Calculations on C on O's site in alpha-Al2O3 (R-3c) (net spin 1 μB at charge +3 and 0 μB at charge +2) with HISS (remark: it has rearranged away from the named sites; such values missed their lab check) yield a vertical emission energy if radiative (electron capture at charge +3) of 4.62 eV, a vertical photoionization energy (electron release from charge +2) of 8.29 eV, a vertical emission energy if radiative (hole capture at charge +2) of 1.15 eV and a vertical photoionization energy (hole release from charge +3) of 4.83 eV. With PBEsol on HSE06 geometries, we obtain for N substituting for O adjacent to Ta substituting for Hf in monoclinic HfO$_{2}$ (P2$_{1}$/c) (charge -1, spin 1/2, on the O site with 4 Hf at a mean 2.20 Å, about C1 symmetry, nucleus: Ta with 6 O at 2.05 to 2.24 Å and 1 N at 2.12 Å, part of the defect and with the most spin) a net spin on the atom (in its Voronoi cell) of 0.502 electrons. With r²SCAN molecular dynamics, we obtain for a recoiling Al atom in AlSb (F-43m) (bonded to 4 Sb, 144-atom cell at 0 K, kicked along [1 1 0.17], 28° from pointing at a bonded neighbour, on a line that passes 0.5 Å from the Al atom 4.3 Å ahead) a farthest excursion of the struck atom (after a recoil of 6.91 eV) of 2.80 Å, a farthest excursion of the struck atom (after a recoil of 8.29 eV) of 2.97 Å, a farthest excursion of the struck atom (after a recoil of 9.95 eV) of 3.15 Å, a farthest excursion of the struck atom (after a recoil of 11.9 eV) of 3.40 Å, a farthest excursion of the struck atom (after a recoil of 14.3 eV) of 3.91 Å and a farthest excursion of the struck atom (after a recoil of 15.7 eV) of 5.97 Å. Calculations on an interstitial H atom close to the interface of amorphous SiO$_{2}$ with single-layer MoS$_{2}$ (0.4 Å from interface 2 on the monolayer MoS$_{2}$ side, q = +1: bonded to 1 O, q = -1: bonded to 1 S) with HSE06+D3(BJ) (remark: one site in one model; its depth differs with its charge) yield a net spin moment (charge state +1) of 0.00 μB, a length of the H atom's shortest bond, to O (charge state +1) of 0.995 Å and an intrinsic atomic orbital (IAO) charge of the H atom (charge state +1) of 0.43 e. With PBEsol, we obtain for the band of the N-H stretch of hydrogen-bonded NH2 bonded to Hf and Si (the lower in wavenumber of 2 such; one mode per cell) at the reacting site before the step N-HfCl2(NH2)* + NH3 → N-HfCl(NH2)2* + HCl (earlier: HfCl4 binds at N-H and loses Cl as HCl, then NH3 replaces the grafted group's Cl with NH2, releasing HCl) on (0001) surface of β-Si$_{3}$N$_{4}$ bearing 6.0 NH$_{2}$ and 6.0 NH per square nanometer (computational cell 1.5 nm² in area) (remark: such values missed their lab check in r2SCAN+rVV10) a harmonic wavenumber of 3000 cm-1. With r²SCAN, we obtain for Be diffusion via vacancies in RuAl (Pm-3m) (Ru-site species + V_Ru pair, chemical-potential range cut off by elemental precipitation or spontaneous vacancies, stability against other compounds not imposed) (remark: this method missed its lab check; an upper bound; diffusion in real samples may be far faster) an activation energy of diffusion with equilibrium vacancies (Ru-rich) of 3.87 eV and an activation energy of diffusion with equilibrium vacancies (Al-rich) of 2.45 eV. Calculations on substitutional Se adjacent to substitutional Se in Si-I (S = 1/2 center, net charge +1, point symmetry ~D3d) with r²SCAN on HSE06 geometries (remark: probably depends on the cell's size; sensitive to the k-mesh) yield a net spin on all the Se atoms of 0.03 electrons and a net spin on all the Si atoms of 0.97 electrons. Calculations on a C atom (bonded to O, and to Zr of the surface) of intact adsorbed CO on bare monoclinic ZrO2(-111) (coverage 0.75 per nm²) with PBEsol ΔSCF on r²SCAN+rVV10 geometries (remark: not checked against measurements; less sure, as electrons probably drifted into a level that the hole pulls down) yield a core-level C 1s binding-energy shift (relative to C bonded to O in gaseous CO) of -2.83 eV. Calculations on subsurface interstitial N under the Si-terminated MnP-type RhSi(011) surface (cell axes ordered b < a < c, 10.1 atoms/nm² of N (8 per cell), weakest-bound adatom at its most stable site no deeper than 2.15 Å, remaining adatoms on the surface) with r²SCAN+rVV10 on rescaled rev-vdW-DF2 geometries (remark: the same calculation in rev-vdW-DF2 missed its lab check on pure metals; a whole plane shifted sideways, so it may depend on the slab's size; in this small cell a structure with slid planes lies lower; reference state: metastable, as a structure with a displaced host atom lies over 1 eV lower) yield an energy relative to N on the surface of 0.04 eV. Calculations on Pca2₁ HfO$_{2}$ with Sc on 9.38% and V on 9.38% of the cation sites (fully relaxed, one Hf$_{26}$Sc$_{3}$V$_{3}$O$_{64}$ special quasirandom structure (SQS), single-domain, x_1 along the long axis and x_3 along P, with P referenced to fluorite) with PBEsol (remark: not checked against measurements) yield a piezoelectric constant e31 of -2.16 C/m², a piezoelectric constant e32 of -1.23 C/m², a piezoelectric constant e15 of -0.72 C/m² and a piezoelectric constant e24 of 0.39 C/m². Calculations on the gas-phase ligand exchange via proton transfer ZrF$_{4}$ + HN(CH$_{3}$)$_{2}$ → Zr(N(CH$_{3}$)$_{2}$)F$_{3}$ + HF with PW6B95-D3(BJ)//ωB97X-D3(BJ) (remark: the same calculation in ωB97M-V missed its lab check on transition metals' reaction enthalpies) yield a reaction enthalpy at 298 K of 98.2 kJ/mol. Calculations on Ir diffusion via vacancies in HfC (Fm-3m) (Hf-site substitutional–vacancy pair, vacancy also on the Hf site) with PBEsol on r²SCAN geometries (remark: not checked against measurements; activation energies built on it missed their lab check) yield a migration barrier (in all three dimensions) of 5.57 eV and a top of the highest hop in which the guest moves (above the lowest guest-vacancy pair) of 4.76 eV. Calculations on MoP (P-6m2) (WC-type structure, in tension along [0001], other stresses relaxed) with r²SCAN (remark: past the first instability in r2SCAN) yield a shortest Mo-P distance (among the unstrained crystal's neighbours, at the highest stress) of 2.74 Å and a longest Mo-P distance (among the unstrained crystal's neighbours, at the highest stress) of 2.74 Å. Calculations on perovskite SrHfO$_{3}$:In,Nb (1 In_Hf + 1 Nb_Hf per 8 f.u.) (most stable configuration found, fully relaxed, P-1 symmetry, pseudocubic a ≤ b ≤ c) with PBEsol (remark: not checked against measurements) yield a lattice constant a of 4.058 Å, a lattice constant b of 4.067 Å, a lattice constant c of 4.077 Å, a volume per formula unit of 67.29 Å³, a mean bond angle at the anions that join octahedra of 156.4 degrees and a largest deviation of a cell angle from 90° of 0.4 degrees. Calculations on a freestanding Hf$_{0.5}$Zr$_{0.5}$O$_{2}$ membrane with (210) faces and 8 cation layers, derived from the antipolar orthorhombic Pbca polymorph (cations ordered in alternating Hf and Zr planes, 3 H$_{2}$O added to each face of the 73 Å² surface cell, Miller indices for a 10.0 × 5.2 × 5.1 Å cell) with one-shot HSE06 on r²SCAN+rVV10 orbitals and geometries (remark: not checked against measurements; sensitive to the arrangement of H) yield a change in ionisation energy from the bare film (from the bulk band edge, mean of both faces) of 0.35 eV. Calculations on Nb$_{5}$B$_{6}$ (Cmmm) (with b the longer of the a and b axes) with RPBE (remark: not checked against measurements) yield a product ρλ of resistivity and mean free path (constant mean free path, along a) of 11.7 ×10⁻¹⁶ Ω m², a product ρλ of resistivity and mean free path (constant mean free path, along b) of 12.5 ×10⁻¹⁶ Ω m², a product ρλ of resistivity and mean free path (constant mean free path, along c) of 14.1 ×10⁻¹⁶ Ω m² and a product ρλ of resistivity and mean free path (constant mean free path, averaged over directions) of 12.7 ×10⁻¹⁶ Ω m².